Simulation summary

Crystal & System & Functional & Remark & C_Q (e²qQ/h) of ¹⁷O [MHz] \\
\hline
InGaZnO4 quenched into the amorphous state at 3 K ps⁻¹ & O atom (bonded to 1 In and 3 Zn; 2.88 Å from the defect) at interstitial H (charge -1; as a hydroxyl; nearest metals Zn at 2.2 Å, In at 2.6 Å, Ga at 2.6 Å, In at 2.7 Å and In at 2.8 Å) & LAK on r²SCAN geometries & such values missed their lab check; a learned potential made the glass; metals trap two of the electrons, and in HSE06 such forms are almost never as stable as charge +1; includes a lasting rearrangement of the glass & 1.41 \\
amorphous phase of In-Ga-Zn-O with 1:3:6 cation stoichiometry & O atom (bonded to 1 In, 1 Ga and 1 Zn; to 1 In, 1 Ga and 2 Zn without the defect; 3.04 Å from the defect) at an O vacancy holding two H (charge +2; as one H on metal and a hydroxyl; the missing O was bonded to 1 In, 1 Ga and 1 Zn; nearest metals Ga at 2.1 Å, Zn at 2.5 Å, In at 2.7 Å, Zn at 3.3 Å and Ga at 3.5 Å) & HSE06 on r²SCAN geometries & such values missed their lab check; a learned potential made the glass & 4.42 \\
amorphous phase of In-Ga-Zn-O with 2:1:1 cation stoichiometry & O atom (bonded to 1 In, 1 Ga and 1 Zn; to 1 In, 1 Ga and 2 Zn without the defect; 2.65 Å from the defect) at an O vacancy holding two H (charge 0; as two H on metals; the missing O was bonded to 1 In, 1 Ga and 1 Zn; nearest metals Zn at 1.5 Å, Ga at 2.0 Å, In at 2.2 Å, Ga at 2.8 Å and Zn at 3.7 Å) & LAK on r²SCAN geometries & such values missed their lab check; a learned potential made the glass & 3.88 \\
amorphous phase of In-Ga-Zn-O with 1:2:1 cation stoichiometry & O atom (bonded to 2 In and 1 Ga; 3.99 Å from the defect) at an O vacancy (charge +2; the missing O was bonded to 1 In and 2 Ga; nearest metals Ga at 2.0 Å, In at 2.4 Å, Ga at 2.6 Å, Zn at 2.6 Å and In at 3.2 Å) & LAK on r²SCAN geometries & such values missed their lab check; a learned potential made the glass; includes a lasting rearrangement of the glass & 5.18 \\